TaPt (P4/mmm) / LDA (remark: without LO-TO splitting) / highest phonon wavenumber at q = 0 (without LO–TO splitting) 164 cm^-1
Au2Al (P63/mmc) / PET-OMat-S (machine-learned potential) (remark: without LO-TO splitting) / highest phonon wavenumber at q = 0 (without LO–TO splitting) 303 cm^-1
PdCuAl2 (Fm-3m) / vdW-DF2 (remark: without LO-TO splitting) / highest phonon wavenumber at q = 0 (without LO–TO splitting) 236 cm^-1
Ba2SrMn2O8 (R-3m) / HSE (remark: without LO-TO splitting) / highest phonon wavenumber at q = 0 (without LO–TO splitting) 895 cm^-1
ordered CuAlTe1.5S0.5 (C2), same cell size and shape as Cu2Ga2Te3S / GGA-PBEsol (remark: without LO-TO splitting) / highest phonon wavenumber at q = 0 (without LO–TO splitting) 382 cm^-1
Hf2V3Co (R-3m), +2% [11-20] uniaxial strain, lateral dimensions fixed / HSE (remark: without LO-TO splitting) / highest phonon wavenumber at q = 0 (without LO–TO splitting) 323 cm^-1
MoWSe3Te (P3m1) / r2SCAN+D3(BJ) (remark: without LO-TO splitting) / highest phonon wavenumber at q = 0 (without LO–TO splitting) 330 cm^-1
FeSi-type RuGe, -3% [001] uniaxial strain / PET-OMat-S (machine-learned potential) (remark: without LO-TO splitting) / highest phonon wavenumber at q = 0 (without LO–TO splitting) 292 cm^-1
Au2N2C2SO (Pm), +3% equibiaxial strain in (001) / r2SCAN+D3(BJ) (remark: without LO-TO splitting) / highest phonon wavenumber at q = 0 (without LO–TO splitting) 2256 cm^-1
Zn2Cd4SeTe5 (P3m1), +1.5% equibiaxial strain in (0001) / r²SCAN (remark: without LO-TO splitting) / highest phonon wavenumber at q = 0 (without LO–TO splitting) 214 cm^-1
SrAl2Si2O8 (P-3), on the lattice of BaAl2Si2O8 / r²SCAN (remark: without LO-TO splitting) / highest phonon wavenumber at q = 0 (without LO–TO splitting) 1149 cm^-1
KGaSiS4 (I-4) / r²SCAN (remark: without LO-TO splitting) / highest phonon wavenumber at q = 0 (without LO–TO splitting) 508 cm^-1
AgAlSiSe4 (I-4), -2% [001] uniaxial strain / GGA-PBEsol (remark: without LO-TO splitting) / highest phonon wavenumber at q = 0 (without LO–TO splitting) 412 cm^-1
BaHgBiH (P4/nmm) / GGA-PBEsol (remark: without LO-TO splitting) / highest phonon wavenumber at q = 0 (without LO–TO splitting) 631 cm^-1
Rh2Ga2Ge (P-3m1), same cell size and shape as Co2Ga2Ge / SevenNet-0 (machine-learned potential) (remark: without LO-TO splitting) / highest phonon wavenumber at q = 0 (without LO–TO splitting) 334 cm^-1
Sn6STe5 (P-3m1), at 4 GPa / PET-OMat-S (machine-learned potential) (remark: without LO-TO splitting) / highest phonon wavenumber at q = 0 (without LO–TO splitting) 196 cm^-1